Simulation summary

r²SCAN+SOC predicts that neutral Pt on the Al site in CaPtAl (Pbcm) (relative to the pure elements, supercell of 24 atoms) has a formation energy E_f of 0.44 eV.
PBEsol gives a neutral Zn vacancy (site 2 of 4) in Ta3MoZn8 (P3m1) (36-atom cell, from the pure elements) a formation energy E_f of 2.00 eV.
r²SCAN+SOC gives a neutral Ca vacancy (4-fold site) in Ca5NbN4F2 (Amm2) (relative to the pure elements, supercell of 36 atoms) (remark: doubtful: it includes the strain energy of another functional's geometry) a formation energy E_f of 0.72 eV.
HSE06 predicts that a neutral O interstitial in AuCu2Sn3 (P-3m1) (relative to the pure elements, supercell of 36 atoms) (remark: doubtful: it includes the strain energy of another functional's geometry) has a formation energy E_f of -0.27 eV.
PET-OMat-S (machine-learned potential) predicts that a neutral H interstitial in MnFeAl12 (Amm2) (relative to the pure elements, supercell of 28 atoms) has a formation energy E_f of 0.34 eV.
PBEsol predicts that a neutral Si-on-Ge antisite (site 5 of 5) in SiGe5N8 (Pm) (28-atom cell, from the pure elements) has a formation energy E_f of -2.39 eV.
PBEsol gives a neutral native Pb interstitial in PbVO3Cl (Pnma) (relative to the pure elements, supercell of 48 atoms) a formation energy E_f of 2.11 eV.
HSE06 predicts that a neutral He interstitial in FeTeSe (P2/m) (relative to the pure elements, supercell of 24 atoms) (remark: doubtful: it includes the strain energy of another functional's geometry) has a formation energy E_f of 2.03 eV.
N12 predicts that neutral Rh on the Zn site in CaRhZn (C2/m) (relative to the pure elements, supercell of 36 atoms) (remark: doubtful: it includes the strain energy of another functional's geometry) has a formation energy E_f of 0.07 eV.
HSE06 predicts that a neutral native Sn interstitial in CuSnSbSe3 (P21/m) (relative to the pure elements, supercell of 24 atoms) (remark: doubtful: it includes the strain energy of another functional's geometry) has a formation energy E_f of 1.61 eV.
MACE-MPA-0 (machine-learned potential) gives neutral Ge on the P site in BeGePAs (I212121) (relative to the pure elements, supercell of 64 atoms) a formation energy E_f of 0.97 eV.
r2SCAN gives a neutral Rb interstitial in RbMgIrCl6 (P312) (27-atom cell, from the pure elements) a formation energy E_f of -0.79 eV.